First-principles data

[transition-state theory on r2SCAN+rVV10] SiO₂(101) (α-cristobalite, 4.9 Si-H/nm²), reaction Si-H* + Mo(PhEt)2 → Si-Mo(PhEt)(PhEt·H)* (Mo(PhEt)2 = bis(ethylbenzene)molybdenum), 1.63 nm² cell, gas at 10 Pa (remark: this method missed its lab check on sticking probabilities; a lower path may exist; the path runs on past a lower product; the saddle may be that of another motion; with estimated vibrations): log10 of the reverse rate constant in s⁻¹ at 250 °C = 8.8
[ωB97M-V//r2SCAN+rVV10] hydroxylated monoclinic HfO₂(1̄11) surface with 2.3 terminal and 2.3 bridging OH groups per nm², reaction O-H* + RuCp2 → O-Ru(C5H5)* + CpH (RuCp2 = bis(cyclopentadienyl)ruthenium), 1.31 nm² cell (remark: not checked against measurements; the reference surface relaxed to a lower form): adsorbed-product state energy with respect to the isolated reactants = 0.81 eV, reaction energy between isolated reactants and isolated products = 2.25 eV, net reaction energy with reactants and products at infinite separation and the surface annealed = 0.84 eV, byproduct desorption energy, E_des = 1.45 eV
[r2SCAN+rVV10] clean (110) facet of W, reaction Ru(acac)3 → Ru(acac)2* + acac* (Ru(acac)3 = tris(acetylacetonato)ruthenium), 1.48 nm² cell (remark: a structure isn't fully relaxed): Ru-O interatomic distance at the TS geometry (shorter of two bonds broken in the reaction) = 2.61 Å, ruthenium–oxygen distance in the transition state for the longer of the two such bonds broken in the reaction = 4.18 Å, lower limit on the imaginary-mode wavenumber at the TS = 278 cm⁻¹, zero-point vibrational energy (ZPVE) correction to the transition-state energy vs separated reactants = -0.20 eV
[r2SCAN+rVV10] bare TiN(100), reaction [CH3O3S]* + MoCl5 → Cl* + [CH3O3S]MoCl4* at a full inhibitor layer of methanesulfonic acid (bound by MeSO3H → CH3SO3* + ½ H2; 5.6 per nm²), less one molecule per cell,, 1.78 nm² cell (remark: not checked against measurements; from a constrained structure, not a true saddle): TS energy relative to separated reactants = 2.52 eV
[transition-state theory on rev-vdW-DF2//r2SCAN+rVV10] bare Cu(111), reaction C4H7O2* + H2O → nPrCOOH + OH* at a full inhibitor layer of butanoic acid (bound by nPrCOOH → C4H7O2* + ½ H2; 6.1 per nm²), 1.48 nm² cell, gas at 10 Pa (remark: r2SCAN+rVV10 missed its lab check on layers' densities and losses; may be too slow, as its settled product isn't used): Arrhenius desorption energy E_des of the gaseous product, T = 250 °C = 0.67 eV, lg(k_des/s⁻¹) for gaseous product desorption, T = 250 °C = 11.1
[transition-state theory on optB88-vdW//r2SCAN+rVV10] amorphous Si3N4 with 4.3 NH2 and 4.3 NH per nm², reaction N-H* + HfCp(NMe2)3 → N-Hf(NMe2)3* + CpH (HfCp(NMe2)3 = (cyclopentadienyl)tris(dimethylamido)hafnium), 1.16 nm² cell, gas at 10 Pa (remark: r2SCAN+rVV10 missed its lab check on sticking probabilities; a lower, reacted state exists; crowded by its periodic images; its edge-sharing tetrahedra may be unusually reactive; one patch of a glass that a learned potential made; the slab has a lower form; with estimated vibrations): lg(k/s⁻¹) for the reaction starting from the adsorbed state, 250 °C = 0.0
[RPBE//r2SCAN+rVV10] Ru(0001), with a quarter layer of O in hcp hollows (2×2), reaction Hf(OtBu)4 → Hf(OtBu)3* + OtBu* (Hf(OtBu)4 = tetrakis(tert-butoxo)hafnium), 1.76 nm² cell (remark: r2SCAN+rVV10 missed its lab check on barriers; includes a rearrangement of the surface; the saddle covers only part of the step; the saddle may be that of another motion): reaction barrier from the adsorbed state = 0.06 eV